mBEEF predicts that Cs_K in scheelite-type RuKO4 (1 of 4 replaced) (remark: doubtful: it includes the strain energy of another functional's geometry) has a substitution energy of 0.1 eV.

DFT-PBEsol predicts that a neutral Ag vacancy in AgIn4 (space group I4/mmm) (25-atom cell) (remark: doubtful) has a density of states within about 0.4 eV of the Fermi level of 0.406 states/eV per atom.

DFT-HSE06 predicts that Ni_Fe in Pt3Fe (space group P4/mmm) (1 of 8 replaced) has a density of states within about 0.4 eV of the Fermi level of 0.479 states/eV per atom, a spin polarisation near the Fermi level of -0.77 %, a net spin moment of the cell of 4.378 μB and a largest spin moment on one atom of 3.901 μB.

DFT-r2SCAN gives a (100) slab of Ag5F4Br (space group I4/m) (film 7.8 angstroms in thickness) (remark: doubtful: the cells may differ in a second way, such as a distortion that only some of them made, so their differences needn't come from the stated change) an ionization energy of 5.7 eV.